DFT results

BaGe2Zn2 [#139] was studied in r2SCAN meta-GGA, where its product of resistivity and electron mean free path along the least favourable axis equals 24.0 ×10⁻¹⁶ Ω m².

Within r2SCAN meta-GGA, BiCZr6 [#148] is found to have a product of resistivity and electron mean free path along the least favourable axis of 35.9 ×10⁻¹⁶ Ω m².